Computed values

* BiSbSeTe2, 2D slab, uniaxial Δa/a_0 = +3% at fixed transverse dimensions, with a the shortest lattice vector: DFT-PBEsol average nearest-neighbour interatomic distance 2.981 angstrom, thickness between the outermost atoms 7.020 angstrom, shortest center-to-vertex distance in the Bi coordination polyhedron 3.030 angstrom, distance from bismuth to the furthest atom in its first coordination sphere 3.062 angstrom
* Cu6SbAsS8 (Pm), -1.2% biaxial strain in the (100) plane: PET-OMAD-S (machine-learned potential) strain-induced change in total energy 2.401 meV/atom, direction-averaged in-plane stress σ_ip (positive for tension) -1.755 GPa
* MoRe3 (P-6m2, #187): MACE-MPA-0 (machine-learned potential) E_form 0.12 eV/atom
* GaAl2PAs2 (I-4m2, #119), (001) in-plane biaxial strain of +3%: PBE+D3(BJ) mean atomic volume 22.6 A^3/atom
* Ge2S3Se (P3m1), on the lattice of Pt2S3Se: rev-vdW-DF2 N(E) within ~0.2 eV of E_F 0.196 states/eV per atom
* HfRuSi (F-43m): SevenNet-l3i5 (machine-learned potential) E_form -0.46 eV/atom
* LaNi3 (R-3m), +1% biaxial strain in the (0001) plane, other dimensions held: DFT-PBEsol strain-induced change in total energy 2.631 meV/atom, direction-averaged in-plane stress σ_ip (positive for tension) 2.937 GPa
* orthorhombic ZnSiN2, ε_[100] = +1%, uniaxial: DFT-r2SCAN electron band mass 0.34 mₑ
* HfZr3O8 (Pmmm): optB86b-vdW (remark: doubtful) harmonic mean of the directional hole effective masses 0.716 mₑ
* TaPtS4 (P2/m): PBE+D3(BJ) E_form -0.68 eV/atom
* ordered Sc0.5Ga0.5N (R-3m, #166), using the ScInN2 cell parameters: vdW-DF-cx calculated E_g (direct) 1.656 eV
* BiSbS3, sheet: MACE-MPA-0 (machine-learned potential) (remark: without LO-TO splitting) highest phonon wavenumber at q = 0 (without LO–TO splitting) 307 1/cm
* AgLi3H8N4 (I-4), +1.5% biaxial strain in the (001) plane: HSE06@PBE calculated bandgap 3.21 eV
* Ru3Co (Imm2, #44), +3% [010] uniaxial strain, lateral dimensions fixed: PBE+rVV10L total magnetic moment per atom 0.19 Bohr magnetons per atom
* Ti2Ru2AsP (P-6): DFT-PBE N(E) within ~0.4 eV of E_F 0.661 states/eV per atom
* PdReSe2Te2 (Pm, #6): rev-vdW-DF2 N(E) within ~0.2 eV of E_F 0.549 states/eV per atom